Calculated properties

* Ni2PtVSi4 (space group Pm): GGA-PBEsol avg. NN distance at the V site (16 neighbors) 2.982 Å